LDA gives monoclinic BaBiO3 (C2/m) (+1.5% uniaxial strain along [001]) a density of states within about 0.2 eV of the Fermi energy of 0.091 states/eV per atom, a strain energy of 1.766 meV/atom and a uniaxial stress σ (positive in tension) of 2.382 GPa.

SOGGA predicts that δ-MoN (P63mc) (at 15 GPa) has a density of states within about 0.4 eV of the Fermi energy of 0.387 states/eV per atom.

GGA-PBEsol gives monoclinic W5Ag3 (C2/m, #12) a calculated band gap Eg of 0.00 eV.

r²SCAN gives CaBeAsH (P3m1) a conduction-band effective mass of 0.53 m₀.

r2SCAN+SOC gives rhombohedral CsErSe2 (R-3m, #166) a density of states within about 0.2 eV of the Fermi energy of 0.616 states/eV per atom, a maximum site-projected spin moment of 2.734 μ_B and a maximum absolute site-resolved orbital moment m_orb of 2.376 μ_B.

PET-OMat-S (machine-learned potential) gives tetragonal Pt8Sn (I4/mmm, #139) an incompressibility of 221 GPa.

LAK gives B4BiAsSb2 (Amm2) (-0.8% biaxial strain in the (001) plane) a median photon energy hν for optical transitions of 5.246 eV.

r2SCAN+SOC predicts that tetragonal FeIr6Cu (P4/mmm, #123) has a calculated band gap Eg of 0.00 eV.

r2SCAN+SOC predicts that Ti6Y2N (P-3m1) has a V/N of 18.9 Å^3/atom.

optB88-vdW predicts that monoclinic AuSn4InSb4 (P2, #3) has a density of states within about 0.2 eV of the Fermi energy of 0.498 states/eV per atom.

LDA predicts that trigonal Cu2Pt (P-3m1, #164) has a V/N of 12.4 Å^3/atom.

MACE-MPA-0 (machine-learned potential) predicts that trigonal Sr3Mn2FeO9 (P3m1, #156) has an elastic stiffness constant C44 of 79.87 GPa, a VRH Poisson's ratio of 0.243, a longitudinal sound velocity vl (polycrystalline) of 6.711 km/s, an aggregate shear-wave velocity VS of 3.908 km/s and a ΘD (elastic) of 566.0 K.

r²SCAN predicts that monoclinic K2TiBr4I2 (C2/m, #12) (at 3 GPa) has a calculated band gap Eg of 1.40 eV.

GGA-PBEsol predicts that tetragonal Ca2CuFeO3Se (P4/nmm, #129) has a calculated band gap Eg of 0.00 eV.

rSCAN predicts that Ge4STe3 (R3m) (remark: doubtful: the gap is so narrow that the bands may be inverted) has an orientationally averaged effective hole mass (harmonic average) of 0.081 m₀.

GGA-PBEsol predicts that monoclinic AgHgF5 (C2/m, #12) (constrained to the CuHgF5 lattice) has a density of states within about 0.2 eV of the Fermi energy of 0.514 states/eV per atom.